Computed values

Task: estimate the DFT-PBEsol result for a Mn atom occupying an Al lattice site (Mn_Al) in double perovskite Sr2AlTaO6 in Fm-3m, #225 (1 out of 4) (remark: doubtful: the cell isn't fully relaxed).
Answer: total spin magnetic moment of the cell 1.997 μ_B and maximum spin magnetic moment on a single atom 1.910 μ_B

Task: estimate the DFT-r2SCAN result for a neutral Br monovacancy (V_Br) (6-fold site) in ordered TlBr0.6I0.4 in C2/m, #12 (30 atoms/cell) (remark: doubtful: the moment doesn't fit the electron count, so bands are partly filled on this k-mesh).
Answer: total spin magnetic moment of the cell 0.746 μ_B and maximum spin magnetic moment on a single atom 0.030 μ_B

Task: estimate the DFT-r2SCAN result for a P atom occupying a Ru lattice site (P_Ru) in Ba2LaRuO6 in P-1, #2 (1 out of 4) (remark: not the ground state).
Answer: total spin magnetic moment of the cell 9 μ_B and maximum spin magnetic moment on a single atom 1.805 μ_B

Task: estimate the DFT-PBEsol result for a Mn atom occupying an Ir lattice site (Mn_Ir) in Mg6IrBi2 in P31m, #157 (1 out of 6) (remark: doubtful).
Answer: total spin magnetic moment of the cell 2.474 μ_B

Q: What does DFT-PBEsol give for an In atom occupying a Ni lattice site (In_Ni) in B2 NiMn (1 out of 16) (remark: doubtful)?
A: The total spin magnetic moment of the cell is 66.92 μ_B.

Q: What does DFT (LDA) give for a Zn atom occupying a Si lattice site (Zn_Si) (site 1 of 2) in alpha-Si3N4 in P31c, #159 (1 out of 12) (remark: doubtful: the moment doesn't fit the electron count, so bands are partly filled on this k-mesh)?
A: The total spin magnetic moment of the cell is 1.544 μ_B and the maximum spin magnetic moment on a single atom is 0.154 μ_B.

Task: estimate the DFT-HSE06 result for a neutral Ta vacancy in EuTaO4 in C2/c (24-atom cell).
Answer: total spin magnetic moment of the cell 19 μ_B and maximum spin magnetic moment on a single atom 5.924 μ_B

Q: What does BEEF-vdW give for a B atom occupying a C lattice site (B_C) (site 3 of 3) in AgC4N3 in Ima2, #46 (1 out of 32)?
A: The total spin magnetic moment of the cell is 1.001 μ_B and the maximum spin magnetic moment on a single atom is 0.185 μ_B.

Q: What does DFT-r2SCAN give for a Cr atom occupying a Ga lattice site (Cr_Ga) in hexagonal InGaO3 in P63/mmc, #194 (1 out of 6)?
A: The total spin magnetic moment of the cell is 3 μ_B and the maximum spin magnetic moment on a single atom is 2.524 μ_B.

Task: estimate the PBEsol+U result for a Fe atom occupying a Cd lattice site (Fe_Cd) in chalcopyrite CdGeP2 in I-42d, #122 (1 out of 8).
Answer: total spin magnetic moment of the cell 4 μ_B and maximum spin magnetic moment on a single atom 3.517 μ_B

Task: estimate the DFT-r2SCAN result for a Sb atom occupying a Te lattice site (Sb_Te) (site 2 of 3) in Mg3Cd2ZnTe6 in P-4m2, #115 (1 out of 24) (remark: doubtful).
Answer: total spin magnetic moment of the cell 1 μ_B and maximum spin magnetic moment on a single atom 0.319 μ_B

Task: estimate the DFT-PBEsol result for a Se atom occupying an O lattice site (Se_O) (site 3 of 6) in ZnIn2VO6 in P1, #1 (1 out of 18).
Answer: total spin magnetic moment of the cell 2.944 μ_B and maximum spin magnetic moment on a single atom 1.044 μ_B

Task: estimate the r2SCAN+rVV10 result for a Fe atom occupying a Cd lattice site (Fe_Cd) in chalcopyrite CdSiP2 (1 out of 10).
Answer: total spin magnetic moment of the cell 4 μ_B and maximum spin magnetic moment on a single atom 3.270 μ_B

Q: What does DFT-r2SCAN give for a P atom occupying a S lattice site (P_S) (site 1 of 4) in Zn7S4Se3 in R3m, #160 (x_P = 25%) (remark: doubtful)?
A: The total spin magnetic moment of the cell is 0.080 μ_B and the maximum spin magnetic moment on a single atom is 0.044 μ_B.

Task: estimate the DFT-r2SCAN result for a Ni atom occupying an Ag lattice site (Ni_Ag) (site 2 of 2) in Ag2GaBO4 in I-4, #82 (x_Ni = 25%).
Answer: total spin magnetic moment of the cell 1.042 μ_B and maximum spin magnetic moment on a single atom 1.060 μ_B

Task: estimate the HISS result for neutral Cu at an interstitial site (Cu_i) in Ba3Hf2VO9 in P-3m1, #164 (30 atoms/cell).
Answer: total spin magnetic moment of the cell 3 μ_B and maximum spin magnetic moment on a single atom 1.635 μ_B